DFT results

monoclinic ZrO$_2$ (space group P2$_1$/c), $\mathrm{Mg_{Zr}}$-$\mathrm{Cl_{O}}$, C1-symmetric defect at the 3-fold O site, q = +3 / r²SCAN / mean Cl–O distance (defect Cl to 2 O neighbours) 1.637 Å / total spin moment m$_{spin}$ 0 μ_B